Calculated properties

compound & space group & case & functional & result \\
\hline
AsBeP & Pna2$_{1}$ & - & PET-OMAD-S (machine-learned potential) & Hill-averaged shear modulus G$_{H}$ 52.03 GPa; Young's modulus (Voigt–Reuss–Hill average) 126.3 GPa; Poisson's ratio (Voigt–Reuss–Hill average) 0.214; v$_{L}$ (polycrystal) 6.314 km/s; polycrystalline transverse sound velocity 3.809 km/s; Debye temperature Θ$_{D}$ from the average sound velocity 480.8 K \\
BRh$_{3}$Y & Pm$\bar{3}$m & at the lattice parameters of ScRh$_{3}$B & v2-sregTM & density of states within about 0.2 eV of the Fermi energy 0.646 states/eV per atom \\